Simulation summary

[PET-OMat-S (machine-learned potential)] PdNiGeSi (space group No. 6): lowest zone-center optical phonon frequency (negative if imaginary) = 65.50 1/cm